First-principles data

We ran DFT (LDA) on Bi1 Mg1 Tl1 (F-43m, #216) and found that its polycrystalline shear modulus in the Voigt-Reuss-Hill approximation is 18.06 GPa, its Hill Young's modulus EH is 47.37 GPa, its C11 is 81.27 GPa, its C12 is 22.21 GPa and its C44 is 12.84 GPa.
We ran DFT-PBEsol on Au3 Br3 Cs3 K1 Rb2 (Cm, #8) and found that its polycrystalline shear modulus in the Voigt-Reuss-Hill approximation is 5.46 GPa, its Hill Young's modulus EH is 14.20 GPa, its VRH Poisson's ratio is 0.300, its polycrystalline longitudinal elastic wave velocity vl is 2.014 km/s and its isotropic aggregate VS is 1.076 km/s.
We ran Stillinger-Weber (force field) on CdHg6S7 (R3m) and found that its polycrystalline shear modulus in the Voigt-Reuss-Hill approximation is 26.31 GPa, its Hill Young's modulus EH is 69.84 GPa, its C11 is 105.8 GPa, its C12 is 49.76 GPa, its C13 is 46.56 GPa and its C33 is 109.9 GPa.
When Cd1 Mg1 Zn2 (Cmmm, #65) is calculated with MACE-MPA-0 (machine-learned potential), the polycrystalline shear modulus in the Voigt-Reuss-Hill approximation is 10.34 GPa, the Hill Young's modulus EH is 28.78 GPa, the VRH Poisson's ratio is 0.391, the polycrystalline longitudinal elastic wave velocity vl is 3.121 km/s, the isotropic aggregate VS is 1.319 km/s and the elastic Debye temperature θD is 167.3 K.
When Al1 N7 Sc6 (R-3, #148) is calculated with DFT-PBEsol, the polycrystalline shear modulus in the Voigt-Reuss-Hill approximation is 161.4 GPa, the Hill Young's modulus EH is 387.8 GPa, the C11 is 438.9 GPa, the C12 is 108.9 GPa, the C13 is 99.69 GPa and the C33 is 451.0 GPa.
We ran SevenNet-l3i5 (machine-learned potential) on Cd1 Cu2 Ge1 S2 Se2 (Fmm2, #42) and found that its polycrystalline shear modulus in the Voigt-Reuss-Hill approximation is 19.19 GPa, its Hill Young's modulus EH is 52.06 GPa, its VRH Poisson's ratio is 0.356, its polycrystalline longitudinal elastic wave velocity vl is 4.134 km/s, its isotropic aggregate VS is 1.954 km/s and its elastic Debye temperature θD is 233.4 K.
We ran MACE-MPA-0 (machine-learned potential) on N1 S1 Zr2 (P6_3/mmc, #194) and found that its polycrystalline shear modulus in the Voigt-Reuss-Hill approximation is 94.10 GPa, its Hill Young's modulus EH is 236.3 GPa, its C11 is 266.4 GPa, its C12 is 93.61 GPa, its C13 is 105.7 GPa and its C33 is 315.5 GPa.
We ran PET-OMAD-S (machine-learned potential) on Ag1 Ge1 P1 (R3m, #160) and found that its polycrystalline shear modulus in the Voigt-Reuss-Hill approximation is 15.36 GPa, its Hill Young's modulus EH is 42.57 GPa, its C11 is 92.41 GPa, its C12 is 24.31 GPa, its C13 is 34.39 GPa and its C33 is 245.3 GPa.